Calculated properties

GGA-PBEsol predicts that rhombohedral BaPtCuZn (R3m) has a formation energy of -0.43 eV per atom. BEEF-vdW gives hexagonal RbY2TlS4 (P-6m2) a formation energy of -1.79 eV per atom. SevenNet-l3i5 (machine-learned potential) predicts that cubic Ag3SO4F (P-43m) has a formation energy of -0.90 eV per atom. GGA-PBEsol predicts that MgSnN2 (Pna21) (remark: doubtful: two programs disagree under PBEsol) has a formation energy of -0.44 eV per atom. HSE gives HgPd2Cu3 (P-3m1) a formation energy of -0.18 eV per atom. SevenNet-0 (machine-learned potential) predicts that LiMgBN2 (I-4m2) has a formation energy of -0.99 eV per atom. DFT-LDA gives LaCd3Al2 (P6/mmm) a formation energy of -0.20 eV per atom. r2SCAN+SOC predicts that ScIn6GaN8 (P3m1) (remark: doubtful: it includes the strain energy of another functional's geometry) has a formation energy of -0.36 eV per atom. DFT-LDA gives tetragonal B3P2Sb (P-4m2) a formation energy of -0.06 eV per atom. HSE predicts that Hf3ZrAu4Al4 (Imm2) has a formation energy of -0.63 eV per atom. HSE gives monoclinic Sr2ZnGa3 (Cm) (remark: doubtful: it includes the strain energy of another functional's geometry) a formation energy of -0.44 eV per atom. GGA-PBEsol predicts that hexagonal Be5Zr (P6/mmm) has a formation energy of -0.25 eV per atom. r²SCAN predicts that orthorhombic TaVN2 (Pmm2) has a formation energy of -1.29 eV per atom. MS-B86bl predicts that orthorhombic Mg2ZnS2Se (Cmc2_1) (remark: doubtful: the cell isn't fully relaxed) has a formation energy of -1.16 eV per atom. r2SCAN-L predicts that orthorhombic MgSiAs2 (Pna2_1) has a formation energy of -0.38 eV per atom. optB88-vdW predicts that tetragonal SrMg2Cu2 (I4/mmm) has a formation energy of -0.15 eV per atom. GGA-PBEsol gives Cr2MoFe (Fm-3m) (remark: not the ground state) a formation energy of 0.16 eV per atom. r²SCAN gives cubic BeZn3Se4 (P-43m) a formation energy of -0.85 eV per atom. optB88-vdW predicts that VFeF6 (R-3) (remark: doubtful: it includes the strain energy of another functional's geometry) has a formation energy of -2.86 eV per atom. r2SCAN+D3(BJ) predicts that monoclinic In2SSe2 (C2/m) has a formation energy of -0.72 eV per atom. GGA-PBEsol predicts that cubic AuSnSb (P2_13) has a formation energy of -0.15 eV per atom. GGA-PBEsol gives orthorhombic CaLaCu (Cmcm) a formation energy of -0.07 eV per atom. GAM gives cubic antiperovskite Li3SeF a formation energy of -1.67 eV per atom. GGA-PBEsol predicts that tetragonal RuPt2AuAl2 (P-4m2) has a formation energy of -0.19 eV per atom.